compound	symmetry	case	method	remark	result
Zn4S3Te	Cm	at p = 2 GPa	DFT-PBE	-	average volume per atom 21.7 Å³ per atom
Sr2NbSnO6	P4/mmm	-	MACE-MPA-0 (machine-learned potential)	-	G_H 72.07 GPa; VRH-averaged elastic modulus E 182.9 GPa; elastic modulus C11 227.8 GPa; elastic modulus C12 106.4 GPa; elastic modulus C13 65.18 GPa; elastic modulus C33 259.8 GPa
ZrSnSe4	-	sheet	DFT (LDA)	-	density of states within about 0.2 eV of the Fermi energy 0.202 states/eV per atom
NbPt2Te6	C2/m	-	DFT-PBEsol	-	ΔH_f -0.30 eV/atom
GaB3As3Sb	Pmm2	-	DFT-PBEsol	-	G_H 81.63 GPa; VRH-averaged elastic modulus E 195.4 GPa; Poisson's ratio ν_H in the Hill approximation 0.197; estimated Vickers hardness (empirical correlation) 12.33 GPa; polycrystalline longitudinal elastic wave velocity v_l 6.241 km s⁻¹
CdScInO4	R3m	-1.5% [0001] uniaxial strain	DFT-PBE	-	a 3.503 angstrom; unit-cell edge length c 27.77 angstrom; density ρ 5.675 g/cm³; mean distance to the closest neighbouring atom 2.124 angstrom; min. Cd–1NN distance 2.182 angstrom; longest Cd bond length in the first coordination shell 2.195 angstrom
Ga4PN3	P-43m	with the lattice vectors of Al4PN3	HSEsol	-	calculated bandgap 0.71 eV
WMoTe4	-	freestanding sheet, ε_biax = -0.8% in plane	Stillinger-Weber (force field)	without LO-TO splitting	ω_max(Γ) 315 cm-1